Simulation summary

- 3C-silicon carbide, arsenic at an interstitial site (Asᵢ), defect conc. 1E20/cm3, q = +1, 2 unpaired e⁻, excl. free-carrier scattering: HSE06 (partly with r2SCAN force constants) + T-matrix and Boltzmann transport (remark: the same calculation in r2SCAN missed its lab check on dopants that give free carriers; the defect's scattering is probably a little low; leaves out scattering by the defect's spin or reorientation; may not be converged in the phonon mesh; rough, as a distortion around the defect is nearly unstable) κL (300 K, massless defect, IFC perturbation only) 178 W/(m K)